Crystal, Space group, Case, Theory, Result
NiFe2, I4/mmm, -, PET-OMat-S (machine-learned potential), volume 11.4 Å³ per atom
YAl2Ge2 (yttrium aluminum germanide), No. 164, -, revTPSS, density of states within about 0.2 eV of the Fermi level 0.305 states/eV per atom
ReMoS3Se, P3m1, -, optB88-vdW, volume 18.9 Å³ per atom
rutile (titania), -, (001) in-plane biaxial strain of +1.5%, SevenNet-l3i5 (machine-learned potential), "energy relative to the unstrained cell 4.651 meV/atom; mean in-plane stress, positive in tension 4.545 GPa"